First-principles data

Formula & Functional & Remark & Spread (1σ) over sites in the reaction energy per H of H$_2$ gas filling the vacancy, with charge 0 empty and +1 filled and the Fermi energy at the CBM [eV] & Spread (1σ) over sites in the reaction energy per H of H$_2$ gas filling the vacancy, with charge +2 empty and +1 filled and the Fermi energy at the CBM [eV] \\
\hline
H_O (one H on an O site) in amorphous SnO$_2$ & DD-PBE0 & a learned potential made the glass; not checked against measurements & 0.87 & 0.56 \\